DFT results

According to SevenNet-l3i5 (machine-learned potential), Sn2Si7C in P1 (remark: doubtful: it relaxed to a cell whose proportions differ from the given one's by over 8%) has an E_form of 0.24 eV per atom.